Calculated properties

According to HISS, PbCdZn₂Se₄(100) surface in I4̄ (slab thickness = 15.3 Å) has an IP of 5.89 eV. At the HSE06 level, a 2D form of CdMn₂Br₆ in C2/m (thickness 1 layer) shows an IP of 7.37 eV. According to HISS, a 2D form of CdI₂ has an IP of 7.37 eV. According to PBEsol, ZrTaN₃(100) surface in Pnma (slab thickness = 11.4 Å) has an IP of 5.56 eV. At the v2-sregTM level, a 2D form of PtSe₂ in R3̄m (thickness 1 layer) shows an IP of 5.84 eV. According to LDA, NaBC(112̄0) surface in P6₃/mmc (slab thickness = 8.4 Å) has an IP of 3.37 eV. At the r²SCAN level, the (010) surface of CuPdBiSe3 in P212121 (4.0 Å film) shows an IP of 5.18 eV. At the PBEsol level, AlZrTaO₆(100) surface in P4₂nm (slab thickness = 7.0 Å) shows an IP of 7.55 eV. According to vdW-DF-cx, Zn₂NBr(100) surface in Pna2₁ (slab thickness = 12.4 Å) has an IP of 5.59 eV. At the HSE06 level, Si₄C₃Ge(110) surface in Pmc2₁ (slab thickness = 8.6 Å) shows an IP of 5.61 eV. At the LDA level, a 2D form of Sb₂SeTe₂ in C2/m (thickness of 2 layers) shows an IP of 4.96 eV. According to HSE12s, Ni substituting for Ir in a sheet of IrSF (1 in 12) (remark: doubtful) has an IP of 6.10 eV. According to HSE06, H₂V₂O₅(100) surface in C2/m (slab thickness = 11.9 Å) has an IP of 6.72 eV. According to r2SCAN+rVV10, SrO₂(001) surface in Immm (slab thickness = 9.7 Å) has an IP of 3.61 eV. At the HSEsol+SOC level, AgBiOSe(101) surface in P4/nmm (slab thickness = 11.0 Å) shows an IP of 5.36 eV. According to vdW-DF2, ordered Mg₀.₅Cd₀.₅S₀.₇₅Te₀.₂₅(112̄0) surface in P3m1 (slab thickness = 8.4 Å) has an IP of 5.79 eV. According to vdW-DF2, MgCN₂(110) surface in I4̄2d (slab thickness = 15.8 Å) (remark: doubtful: the cells may differ in a second way, such as a distortion that only some of them made, so their differences needn't come from the stated change) has an IP of 6.52 eV. According to HLE16, a neutral selenium-on-sulfur antisite (Se_S) in a sheet of ZnPSeS₂ (30 atoms per supercell) has an IP of 7.50 eV. At the mBEEF level, the (100) surface of KIO2F2 in Pca21 (4.1 Å film) shows an IP of 7.51 eV. At the HSE06 level, CaBe₂N₂(100) surface in I4/mcm (slab thickness = 8.3 Å) shows an IP of 5.53 eV. At the HISS+SOC level, HgAlSCl(112̄0) surface in P3m1 (slab thickness = 3.6 Å) shows an IP of 5.94 eV. At the r2SCAN+D3(BJ) level, selenium replacing iodine (Se_I) (next to 1 Bi, 4 I, 4 O and 4 Y) in a sheet of YBiO₂I₂ (1 in every 8 substituted) (remark: doubtful) shows an IP of 6.47 eV. According to HSE06@PBE, LaSO(110) surface in Cmce (slab thickness = 8.0 Å) has an IP of 4.38 eV. At the PBEsol level, KBiS₂(101̄0) surface in P3̄m1 (slab thickness = 14.0 Å) shows an IP of 5.01 eV. At the HSE06 level, Na₂Li₂CaBi₂(112̄0) surface in R3̄m (slab thickness = 9.9 Å) shows an IP of 3.92 eV. At the PBEsol level, ScCuOS(100) surface in P4/nmm (slab thickness = 14.4 Å) (remark: doubtful: the cells may differ in a second way, such as a distortion that only some of them made, so their differences needn't come from the stated change) shows an IP of 4.22 eV. At the HISS level, a neutral Mo vacancy in a sheet of MnTeMoO6 (36-atom cell) (remark: doubtful) shows an IP of 7.85 eV. At the LDA level, MgTiN₂(101̄0) surface in R3̄m (slab thickness = 3.5 Å) shows an IP of 4.31 eV. At the MS-B86bl level, a 2D form of Te₂SeO₇ in Pmn2₁ (thickness 1 layer) shows an IP of 8.15 eV. At the r2SCAN+rVV10 level, a 2D form of MnS₂ in P3̄m1 (thickness of 3 layers) shows an IP of 6.02 eV. At the HSE06 level, the (100) surface of Sr2Zn3As2O2 in I4/mmm (4.1 Å film) shows an IP of 3.58 eV. At the TASK level, antifluorite Mg₂C(110) surface (slab thickness = 3.8 Å) shows an IP of 3.10 eV.